DFT results

Calculations on the gas-phase dissociation 1-C4F8 → CF2CFCF2 + CF3 (parent molecule: octafluoro-1-butene) with B2GP-PLYP-D3(BJ)//ωB97X-D3(BJ) (remark: not checked against measurements) yield a bond dissociation energy at 0 K of 3.64 eV.

Calculations on the gas-phase dissociation RuO2I2 → RuOI2 + O with CCSD(T)//ωB97X-D3(BJ) (remark: not checked against measurements; some of this molecule's thresholds have a large triples correction; a ground state's spin is unsure) yield a bond dissociation energy at 0 K of 4.27 eV.

With CCSD(T)//ωB97X-D3(BJ), we obtain for the gas-phase dissociation Se(NMe2)(OH) → Se(NMe2) + OH (remark: not checked against measurements) a bond dissociation energy at 0 K of 2.64 eV.

With B2GP-PLYP-D3(BJ)//ωB97X-D3(BJ), we obtain for the gas-phase dissociation SnCl4(OMe2) → SnCl3(OMe2) + Cl (remark: not checked against measurements) a bond dissociation energy at 0 K of 3.40 eV.

Calculations on the splitting of a free ReO₃F molecule into neutral ReO₂F and O fragments with PBE0-D3(BJ)//ωB97X-D3(BJ) (remark: not checked against measurements) yield a bond dissociation energy at 0 K of 5.92 eV.

With CCSD(T)//ωB97X-D3(BJ), we obtain for the gas-phase dissociation RuO3F → RuO3 + F (remark: not checked against measurements; some of this molecule's thresholds have a large triples correction) a bond dissociation energy at 0 K of 2.77 eV.

With CCSD(T)//ωB97X-D3(BJ), we obtain for the splitting of a free TiCl(NH₂) molecule into neutral Ti(NH₂) and Cl fragments (remark: not checked against measurements) a bond dissociation energy at 0 K of 5.17 eV.

Calculations on the splitting of a free PFCl molecule into neutral PCl and F fragments with ωB97M-V//ωB97X-D3(BJ) (remark: not checked against measurements) yield a bond dissociation energy at 0 K of 4.93 eV.

With ωB97M-V//ωB97X-D3(BJ), we obtain for the splitting of a free MnF₃ molecule into neutral MnF₂ and F fragments (remark: not checked against measurements) a bond dissociation energy at 0 K of 3.15 eV.

With r2SCAN-D4//ωB97X-D3(BJ), we obtain for the gas-phase dissociation HfCl2(OMe)2 → HfCl(OMe)2 + Cl (remark: not checked against measurements) a bond dissociation energy at 0 K of 5.32 eV.

Calculations on the splitting of a free MoO₂ClI molecule into neutral MoO₂Cl and I fragments with CCSD(T)//ωB97X-D3(BJ) (remark: not checked against measurements; some of this molecule's thresholds have a large triples correction) yield a bond dissociation energy at 0 K of 2.85 eV.

Calculations on the gas-phase dissociation TaHCl4 → TaHCl3 + Cl with r2SCAN-D4//ωB97X-D3(BJ) (remark: not checked against measurements) yield a bond dissociation energy at 0 K of 4.12 eV.